Computed values

r2SCAN+rVV10 run on Cmcm NbB(001)/Fm-3m TiN(100) interface, coincidence cell 2 finished: work of separation (WoS) = 2.81 J m⁻², minimum interfacial distance = 2.18 Å, contact potential difference = 0.694 eV
r2SCAN+rVV10 run on P63/mmc Zr2InN(0001) on P63/mmc Ru(0001) finished: work of separation (WoS) = 5.42 J m⁻², minimum interfacial distance = 2.55 Å, contact potential difference = -0.610 eV
r2SCAN+rVV10 run on Im-3m Fe(110)/F-43m GaAs(110) interface (remark: this method failed a lab check: work of separation) finished: work of separation (WoS) = 2.60 J m⁻²
r2SCAN+rVV10 run on I-42d CuAlSe2(110)/R-3m RbTbSe2(10-11) interface finished: work of separation (WoS) = 0.363 J m⁻², minimum interfacial distance = 2.38 Å, interfacial dipole shift = 1.26 eV
r2SCAN+rVV10 run on P63/mmc InGaO3(11-20)/Pm-3m SrTiO3(110) interface finished: work of separation (WoS) = 1.50 J m⁻², minimum interfacial distance = 1.90 Å, interfacial dipole shift = -0.639 eV
r2SCAN+rVV10 run on Fm-3m TiN(100) on Cmce KO(010) (remark: this method failed a lab check: work of separation) finished: work of separation (WoS) = 0.381 J m⁻²
r2SCAN+rVV10 run on F-43m CdSe(100)/P4/nmm AcOBr(001) interface finished: work of separation (WoS) = 0.484 J m⁻², minimum interfacial distance = 3.01 Å, interfacial dipole shift = -0.0643 eV
r2SCAN+rVV10 run on P6222 NbGe2(0001) on Pm-3m Pd3Sn(111) finished: work of separation (WoS) = 2.86 J m⁻², minimum interfacial distance = 2.45 Å, contact potential difference = -0.469 eV
r2SCAN+rVV10 run on P63/mmc CaIn2P2(0001)/I4122 CdAs2(100) interface finished: work of separation (WoS) = 1.31 J m⁻², minimum interfacial distance = 2.61 Å, interfacial dipole shift = 0.161 eV
r2SCAN+rVV10 run on Pm-3m PdCu3(100)/P-421m AgYTe2(001) interface (remark: this method failed a lab check: work of separation) finished: work of separation (WoS) = 1.53 J m⁻²
r2SCAN+rVV10 run on P-4m2 InGaP2(112) [zincblende (110)]/I-42d CuGaS2(101) interface, coincidence cell 2 finished: work of separation (WoS) = 0.955 J m⁻², minimum interfacial distance = 2.18 Å, interfacial dipole shift = -0.0906 eV
r2SCAN+rVV10 run on Cmcm YSi(010) on Cmcm V2B3(111) finished: work of separation (WoS) = 2.44 J m⁻², minimum interfacial distance = 2.35 Å, contact potential difference = -2.28 eV
r2SCAN+rVV10 run on Ag(111)/BaSO4(001) (baryte structure) interface (remark: this method failed a lab check: a work of adhesion's change between two substrates) finished: interfacial cleavage energy = 0.430 J m⁻², metal–substrate work of adhesion Wa (not exceeding 2σ_metal) = 0.426 J m⁻², equilibrium contact angle = 131 °
r2SCAN+rVV10 run on Pm-3m TaIr3(110)/I4/mmm Bi2O2Se(103) interface (remark: this method failed a lab check: work of separation) finished: work of separation (WoS) = 2.39 J m⁻²
r2SCAN+rVV10 run on P63/mmc K3P(10-11) on I-42d CuInSe2(103) finished: work of separation (WoS) = 1.13 J m⁻², minimum interfacial distance = 2.46 Å, interfacial dipole shift = -3.55 eV
r2SCAN+rVV10 run on Fm-3m Pt(111)/Pm-3m Po(100) interface finished: work of separation (WoS) = 2.11 J m⁻², minimum interfacial distance = 2.71 Å, contact potential difference = 1.23 eV